- BaWO4 (space group I41/amd): r²SCAN density 5.53 g/cm3, atomization energy per atom 6.39 eV per atom; vs experiment: BaWO4 (tetragonal, I41/a): density 6.35 g/cm³
- ordered Rb0.5Na0.5InTe2 (space group I422): r2SCAN+rVV10 density 5.24 g/cm3, signed distance to the hull of all other phases (positive above) 15 meV per atom, atomization energy per atom 2.96 eV per atom
- Cs2LuAgC6 (space group Imm2): r²SCAN net magnetization 0.0 μ_B/atom
- SmAu2Ge2 (space group I4/mmm): r²SCAN average volume per atom 20 Å^3/atom
- TlMoCl6 (space group R-3): r2SCAN+U+rVV10 ΔHf -1.0 eV per atom
- Cu2PdI4 (space group P-1), no spin: HSE06+D3 ΔHf -0.2 eV per atom
- BiPt3Se5 (space group R3): r²SCAN Se p contribution to the DOS at the Fermi level 64 %
- Ba2YTaO6 (space group Fm-3m), compare: mixture: PBEsol volume calculated with the PBEsol functional 14.88 Å^3/atom, PBEsol formation enthalpy ΔHf at 0 K -3.263 eV per atom
- CsCrWCl6 (space group C2): r2SCAN+U ΔHf -1.4 eV per atom
- Cs2LiMnH6 (space group P-3m1): r²SCAN ΔHf -0.3 eV per atom
- T2 phase W5SiB2: r²SCAN average volume per atom 13 Å^3/atom
- K2MnO3 (space group Cmcm): r2SCAN+rVV10 average volume per atom 16 Å^3/atom
- zinc-blende ZnS (space group F-43m): r2SCANh ΔHf -1.0 eV per atom; vs experiment: formation enthalpy -202.92 kJ/mol (sphalerite, 298.15 K)
- BaBe(PO4)F (space group Cc): r²SCAN density 4.34 g/cm3, signed distance to the hull of all other phases (positive above) -19 meV per atom, atomization energy per atom 5.85 eV per atom; vs experiment: BaBe(PO4)F (babefphite, P1): density 4.31 g/cm³ (measured specific gravity, natural mineral)
- Th2Pt3Si (space group P-1): r²SCAN density 14.32 g/cm3, signed distance to the hull of all other phases (positive above) 49 meV per atom, atomization energy per atom 6.84 eV per atom, DOS at the Fermi level 0.63 per eV per atom
- VCoB8 (space group P21/c): PBE net magnetization 0.0 μ_B/atom